formula, symmetry, method, result
MgAl2Se4 (magnesium aluminum selenide), "P-42m, #111", rMGGAC, electron effective mass 0.42 m_0
HfFeIrIn intermetallic, "F-43m, #216", vdW-DF, DOS near E_F (about ±0.2 eV) 0.317 states/eV per atom; average v_F 2.188 10⁵ m/s